Calculated properties

crystal & space group & case & functional & result \\
\hline
monoclinic Ag3NbS2TeSe & Cm, no. 8 & +2% biaxial strain in the (001) plane, other dimensions held & SevenNet-0 (machine-learned potential) & E_strain 3.305 meV atom⁻¹; mean biaxial stress (tension positive) 0.842 GPa \\
ScAl4N5 & I-4m2 & -2.25% uniaxial strain along [100] & rVV10 & E_strain 5.220 meV atom⁻¹; σ (uniaxial, tension positive) -6.477 GPa \\
monoclinic NiAl3 & C2/m, no. 12 & +1% uniaxial strain along [100] & PET-OMAD-S (machine-learned potential) & E_strain 0.224 meV atom⁻¹; σ (uniaxial, tension positive) 0.494 GPa \\
B1 LiF & - & -0.8% biaxial strain in the (110) plane & PET-OMat-S (machine-learned potential) & E_strain 0.449 meV atom⁻¹; mean biaxial stress (tension positive) -1.105 GPa \\